K1 Na1 P1 Rb1 (P6_3mc) by HSE06 → energy of formation -0.28 eV per atom
NbWV2Ge2 (P4mm) by optB88-vdW → energy of formation -0.09 eV per atom
lutetium niobate (LuNbO4) (Cmc2_1) by r2SCAN+rVV10 → energy of formation -3.35 eV per atom
Ag1 Ba1 Pd1 Zn1 (R3m) by r2SCAN → energy of formation -0.42 eV per atom
Li2AgBiBr6 (R3) by PBEsol → energy of formation -1.09 eV per atom
WMoPtNi (Pmmm) by r2SCAN → energy of formation -0.09 eV per atom
Ga1 Nb1 Y1 (P4/nmm) by r2SCAN → energy of formation -0.49 eV per atom
Co10 Nb1 Ti1 (C2/m) by SOGGA11 (remark: doubtful: it includes the strain energy of another functional's geometry) → energy of formation -0.10 eV per atom
defect stannite zinc indium selenide by N12 → energy of formation -0.53 eV per atom
ordered LaAl0.5In0.5O3 (R-3) by SCAN+rVV10 → energy of formation -3.30 eV per atom
Cu2 Pt3 (P-3m1) by PET-OMAD-S (machine-learned potential) → energy of formation 0.15 eV per atom
Al1 Ca1 In1 (P-62m) by PBEsol → energy of formation -0.31 eV per atom
Ag1 Ba1 O2 (P4/mmm) by SevenNet-l3i5 (machine-learned potential) → energy of formation -1.43 eV per atom
ordered In0.6Ga0.4P0.4As0.6 (R3m) by PBEsol → energy of formation -0.22 eV per atom
Ti4MoIr3 (P4/mmm) by rVV10 (remark: doubtful: it includes the strain energy of another functional's geometry) → energy of formation -0.67 eV per atom
ZnHfO3 (R-3) by WC → energy of formation -2.61 eV per atom
ordered CsMg0.5Zn0.5As0.75P0.25 (Fmm2) by r2SCAN → energy of formation -0.68 eV per atom
Br1 Cl5 Cs1 Li1 Te1 (P1) by LAK (remark: doubtful: it includes the strain energy of another functional's geometry) → energy of formation -1.41 eV per atom
RbAlBr6 (P1) by r2SCAN → energy of formation -1.33 eV per atom
Pt2 S2 Te4 Zr1 (P3m1) by BEEF-vdW → energy of formation -0.46 eV per atom
C2 N1 Ti3 (I4/mmm) by SevenNet-l3i5 (machine-learned potential) → energy of formation -1.22 eV per atom
ordered In0.8Al0.2As (Imm2) by PBEsol → energy of formation -0.24 eV per atom
Ir1 Ru2 (P-6m2) by LDA (remark: doubtful: it includes the strain energy of another functional's geometry) → energy of formation -0.01 eV per atom
Cd2 Mg1 O4 Sn1 (R3m) by PBEsol → energy of formation -1.33 eV per atom